Computed values

amorphous indium zinc oxide with an atomic In:Zn ratio of 1:3, O atom (of those within 4 Å) whose 1s level changes most at an O vacancy (charge 0) | LAK ΔSCF on r2SCAN geometries (remark: not checked against measurements; a learned potential made the glass; most sites may ionize in a larger cell; some sites aren't minima in HSE06; some sites include a lasting rearrangement of the glass) | average O 1s binding energy of the 11 sites bonded to 1 In and 3 Zn minus the average for O in the defect-free film 0.06 eV | O 1s BE shift vs. the defect-free film's O mean (average of the 7 sites with 4 Zn as bonded neighbors) 0.04 eV
all-amorphous Al2O3-on-In3GaZn2O8 stack, O atom (bonded to 2 Al at 1.75 to 1.91 Å and 1 In at 2.21 Å; 2.5 Å from the defect's centre; 0.9 Å into the amorphous Al2O3 from the interface) at an O vacancy (charge 0; 0.1 Å into the amorphous In3GaZn2O8 from the interface) in a stack | HSE06 ΔSCF (remark: atoms' shifts narrowly missed their lab check; one small model of the interface; not converged with the cell's size) | ΔEB(O 1s) referenced to the average line position inside the a-Al2O3 layer without the defect -0.50 eV
a-Al2O3/β-Ga2O3(-201), O atom (bonded to 4 Ga at 1.93 to 2.07 Å; 4.6 Å from the defect's centre; 1.6 Å into the β-Ga2O3 from the interface) at an O vacancy (charge +2; 6.0 Å into the β-Ga2O3 from the interface) in a stack | HSE06 ΔSCF (remark: atoms' shifts narrowly missed their lab check; one small model of the interface; the glass has partly ordered) | O 1s chemical shift relative to the same atom in the absence of the defect 1.07 eV
Si4O5N2 layer on the (001) surface of silicon, O atom (bonded to 2 Si at 1.60 to 1.61 Å with an angle of 153°; 3.2 Å from the defect's centre; 2.8 Å into the amorphous Si4O5N2 from the interface) at a Si dangling bond (backed by three Si, a model of the Pb1 centre) with added F (charge 0; 0.4 Å into the Si from the interface) in a stack | r2SCAN ΔSCF on HSE06 geometries (remark: atoms' shifts narrowly missed their lab check; one small model of the interface) | O 1s chemical shift relative to the same atom in the absence of the defect -0.08 eV
amorphous In-Zn oxide (In:Zn = 1:5), O atom (neighbours Zn at 1.95 Å (which has 4 O), Zn at 1.96 Å (4 O), Zn at 2.17 Å (5 O), In at 2.18 Å (6 O); 3.18 Å from the defect) at an O vacancy holding one H (charge +1; as H on metal; the missing O was bonded to 4 Zn; nearest metals Zn at 1.9 Å, Zn at 2.0 Å, Zn at 2.1 Å, Zn at 3.1 Å and Zn at 3.1 Å) | r2SCAN ΔSCF (remark: not checked against measurements; a learned potential made the glass; without the cell's charged background, about 0.2 eV higher per unit of positive charge) | EB(O 1s) − ⟨EB(O 1s, defect-free film)⟩ -0.63 eV
m-phase HfO2(010) film between TiN(001) contacts, O atom (bonded to 1 Mg at 1.92 Å, 1 Hf at 1.95 Å and 1 Ti at 1.96 Å; bonded to the added Mg; 2.0 Å into the monoclinic HfO2(010) from the electrode's outer plane) at Mg on Hf's site (3.2 Å into the monoclinic HfO2(010) from the electrode's outer plane) in a stack | LAK ΔSCF on r2SCAN geometries (remark: atoms' shifts narrowly missed their lab check; one small model of the interface; the stack has a lower, rebuilt form; the shift's zero is unsure by a few tenths of an eV) | O 1s core-level binding-energy shift ΔEB from the mean peak position 3 to 5.5 Å from the metal in monoclinic HfO2(010) with the defect absent -1.09 eV
(2×2)-O_hcp/Ru(0001) at θ_O = 0.25, O atom (bonded to S) of intact adsorbed SO2, coverage 0.99 per nm² | PBEsol ΔSCF on r2SCAN+rVV10 geometries (remark: not checked against measurements) | BE(O 1s) + Φ(adsorbate-free surface) − BE(O 1s, O bonded to S in SO2 gas) -4.43 eV
TiN(111)/o-Hf0.5Zr0.5O2/TiN(111) capacitor with 5.6 excess O atoms/nm², O atom (bonded to 2 Hf at 2.11 to 2.33 Å, 1 Zr at 2.21 Å and 1 La at 2.36 Å; bonded to the added La; 4.1 Å into the orthorhombic Hf0.5Zr0.5O2 from the electrode's outer plane that the polarization points away from) at La on Zr's site (2.9 Å into the orthorhombic Hf0.5Zr0.5O2 from the electrode's outer plane that the polarization points away from) in a stack | r2SCAN ΔSCF (remark: atoms' shifts narrowly missed their lab check; one small model of the interface; the oxide has a head-to-head domain wall) | O 1s chemical shift relative to the same atom in the absence of the defect -0.36 eV